First-principles data

At the DFT-r2SCAN level, the (110) face of orthorhombic Mo2IrB2 [Pnnm, #58] shows a γ_surf of 3.0 J/m^2. According to DFT-r2SCAN, the (10-12) face of hexagonal Ta4SiC2 [P6_3/mmc, #194] has a γ_surf of 2.7 J/m^2. According to r2SCAN+rVV10, the (101) surface of CaCdSi2P4 [I-4] (remark: perhaps lowered by a distortion) has a γ_surf of 0.8 J/m^2. According to DFT-r2SCAN, the (010) face of monoclinic Ba6Sb3O2 [C2/m, #12] has a γ_surf of 0.3 J/m^2. According to DFT-r2SCAN, the (111) face of tetragonal TiNi2Rh [P4/mmm, #123] has a γ_surf of 2.4 J/m^2. At the DFT-r2SCAN level, the (001) surface of Hf4PdCu [P4/mmm] shows a γ_surf of 1.8 J/m^2. At the DFT-r2SCAN level, the (0001) surface of LiCu6Au12 [R-3] shows a γ_surf of 1.0 J/m^2. According to DFT-r2SCAN, the (310) face of tetragonal Sc2AlSi2 [P4/mbm, #127] has a γ_surf of 1.3 J/m^2. According to DFT-PBEsol, the (10-10) surface of Ti2ZnN [P63/mmc] has a γ_surf of 1.9 J/m^2. According to r2SCAN+rVV10, the (001) face of orthorhombic Er6CoTe2 [Amm2, #38] has a γ_surf of 1.0 J/m^2. At the DFT-r2SCAN level, the (110) face of tetragonal Ti3Ge [P4_2/n, #86] shows a γ_surf of 1.8 J/m^2. At the DFT-r2SCAN level, the (112) face of tetragonal Mn2Ni5Ge [P4/mmm, #123] shows a γ_surf of 1.8 J/m^2. At the r2SCAN+rVV10 level, the (011) surface of LiGeTe2 [P-1] shows a γ_surf of 0.3 J/m^2. According to RPBE, the (221) face of triclinic Pd4Ge [P-1, #2] has a γ_surf of 0.9 J/m^2. According to DFT-r2SCAN, the (11-20) face of rhombohedral Sc3Rh4Ga [R-3m, #166] has a γ_surf of 1.8 J/m^2. At the DFT-r2SCAN level, the (116) face of tetragonal Bi2O2Te [I4/mmm, #139] shows a γ_surf of 0.4 J/m^2. At the DFT-r2SCAN level, the (210) face of tetragonal Zr5Te4 [I4/m, #87] shows a γ_surf of 0.6 J/m^2. According to DFT-r2SCAN, the (10-11) face of trigonal HfNb3Al2C2 [P3m1, #156] has a γ_surf of 2.3 J/m^2. According to DFT-r2SCAN, the (0001) face of rhombohedral LiSmS2 [R-3m, #166] (remark: may be polar) has a γ_surf of 1.2 J/m^2. According to DFT-r2SCAN, the (001) face of monoclinic La3NiPt [P2_1/m, #11] (no spin) has a γ_surf of 0.8 J/m^2. According to DFT-r2SCAN, the (001) face of tetragonal LaMg6Ga2 [P4/mmm, #123] has a γ_surf of 0.8 J/m^2. According to DFT-r2SCAN, the (12-1) surface of Mg8Cd7SnTe4Se12 [P1] has a γ_surf of 0.4 J/m^2. According to DFT-r2SCAN, the (110) face of cubic Co17Ni12 [I-43m, #217] has a γ_surf of 2.2 J/m^2. At the DFT-r2SCAN level, the (10-10) face of hexagonal Hf3Co2Zn3 [P-62m, #189] shows a γ_surf of 1.8 J/m^2. According to DFT-r2SCAN, the (101) face of tetragonal Ga16Ge7CS8 [I-4, #82] (remark: may be polar) has a γ_surf of 0.8 J/m^2. According to DFT-r2SCAN, the (111) face of tetragonal Cu3GeSe4 [I-42m, #121] has a γ_surf of 0.5 J/m^2. At the DFT-r2SCAN level, the (221) surface of Pr3Si2 [P4/mbm] shows a γ_surf of 1.1 J/m^2. At the r2SCAN+rVV10 level, the (011) face of orthorhombic AgInTeSe [I2_12_12_1, #24] (remark: perhaps lowered by a distortion) shows a γ_surf of 0.4 J/m^2. According to DFT-r2SCAN, the (0001) face of hexagonal LuPt2B [P6_222, #180] has a γ_surf of 1.9 J/m^2. At the DFT-r2SCAN level, the (1-21) face of orthorhombic Na7Sr8CaMn8H48 [F222, #22] shows a γ_surf of 0.5 J/m^2. According to DFT-r2SCAN, the (301) face of tetragonal LaAl12 [I4/mmm, #139] has a γ_surf of 1.0 J/m^2. At the DFT-r2SCAN level, the (130) face of orthorhombic Y4AgS2 [Cmcm, #63] shows a γ_surf of 0.9 J/m^2.